Calculated properties

We ran r2SCAN-D4//ωB97X-D3(BJ) on gaseous CoH(PF3)3 and found that its spin-state energy of the triplet with respect to the singlet is 40.8 kJ/mol.
We ran r2SCAN-D4//ωB97X-D3(BJ) on gaseous Mo(NH2NH)Cp2Cl and found that its spin-state energy of the triplet with respect to the singlet is 26.5 kJ/mol.